Calculated properties

crystal	space group	method	remark	result	observed
Ge2Se3	P21/c	evGW0	-	calculated E_gap 2.1 eV	Ge2Se3 (amorphous): optical gap = 1.8 eV
triclinic Y7Mn8SiTe8O48	P1	r2SCAN+U	the magnetic order is undecided	maximum atomic magnetic moment μ_max 4.19 Bohr magnetons; magnetization 0.12 T; magnetic energy difference ΔE = E_other − E_FM (lowest-energy other order) 0.0 meV per magnetic atom	-
rhombohedral Fe6Co (01-18)	R-3m	r2SCAN meta-GGA	-	surface energy γ 2.7 J m⁻²	-
orthorhombic CdSnN2	-	r2SCAN meta-GGA	-	crystal density 6.89 g/cm3; cohesive energy (E_coh) 3.37 eV atom⁻¹	-